DFT results

r2SCAN+rVV10 predicts that SO$_{2}$ (I4$_{1}$/amd) has a relative energy E$_{rel}$ (reference: Aea2 structure) of 1177 meV/atom.